Calculations on the etch step (*O)2SiCl2 + HF(g) → (*O)SiCl2F + *OH (HF breaking the Si-O back bond; once the site has reacted with 1 HCl) on a-SiO₂ (4.1 OH/nm²) (cleavage of the 1.61 Å bond of the Si initially coordinated by O at 1.60 and 1.61 Å and Cl at 2.02 and 2.04 Å, cell area 1.45 nm²) with HSE06-D3(BJ)//r2SCAN+rVV10 with a ωB97M-V cluster correction (remark: r2SCAN+rVV10 missed its lab check on barriers; one patch of a glass that a learned potential made; one site of one small amorphous model; the surface is metastable, as it has a lower form) yield a ΔE‡ relative to the adsorbed reactants of 1.53 eV, a TS energy relative to isolated reactants of 0.90 eV and a reverse activation energy of 1.54 eV.

With HSE06-D3(BJ)//r2SCAN+rVV10, we obtain for the reaction Si2H6(g) → SiH3* + SiH3* (dissociative adsorption; the two halves go to facing atoms of two dimer rows) at whichever two nearby dimer atoms give the lowest path (bare Si and bare Si) on clean Si(001)-2×1, strained by −3.0% in its plane (2.22 nm² cell) (remark: r2SCAN+rVV10 missed its lab check on barriers; a state with two lone dangling bonds may have a lower, spin-polarized form) a forward reaction barrier from the adsorbed state of 0.45 eV, an E_TS relative to separated reactants of -0.38 eV, a reverse activation energy of 1.81 eV and an overall kinetic barrier (largest cumulative energy climb between any state and a later one) of 0.45 eV.